{"compound": "HfRh2Ga", "space_group": "#123", "method": "GGA-PBEsol", "density of states within about 0.4 eV of the Fermi level [states/eV per atom]": 0.474}
{"compound": "CaLaAsSe", "space_group": "#160", "method": "LDA", "remark": "doubtful: it includes the strain energy of another functional's geometry", "formation energy [eV per atom]": -1.73}
{"compound": "HfTa2AlC4", "space_group": "#1", "method": "N12", "formation energy [eV per atom]": -0.47}
{"compound": "Sr2GaSbP", "space_group": "#11", "system": "(010) surface, 8.8 Å thick layer", "method": "GGA-PBEsol", "surface energy [J/m²]": 0.58}
{"compound": "SrAu3In3", "space_group": "#59", "system": "neutral interstitial B atom, 28-atom cell, μ_i = μ_i(pure element)", "method": "SCAN+rVV10", "remark": "doubtful: it includes the strain energy of another functional's geometry", "formation energy [eV]": 1.89}
{"compound": "In5Ga2AsSb6", "space_group": "#8", "method": "r²SCAN", "lattice constant a [Å]": 7.805, "lattice constant b [Å]": 4.505, "lattice constant c [Å]": 25.96}
{"compound": "BaAg2SiSe2Te2", "space_group": "#5", "system": "(100) surface, 14.7 Å thick layer", "method": "HISS", "remark": "doubtful: the cells may differ in a second way, such as a distortion that only some of them made, so their differences needn't come from the stated change", "calculated smallest direct gap [eV]": 2.180}
{"compound": "Hf4ZnInN2", "space_group": "P-6m2", "system": "neutral Hf-on-In antisite, 32-atom cell", "method": "r²SCAN", "density of states within about 0.4 eV of the Fermi level [states/eV per atom]": 0.400}